r2SCAN+rVV10 run on WO3 (amorphous), reaction W-O + NH3 → W-NH2 + H-O of one molecule with one W-O bond, in the reactant complex for cleavage of one typical W–O bond (length 1.93 Å, W–O–W angle 109°, W center bound to 6 O, departing O to 2 W) (remark: a learned potential made the glass; its cells are open ones, with large voids) finished: Bader charge of the attacked W = 3.04 e, Bader charge of the leaving O = -1.03 e, Bader charge of the molecule's N = -1.20 e, Bader charge of the transferred H = 0.50 e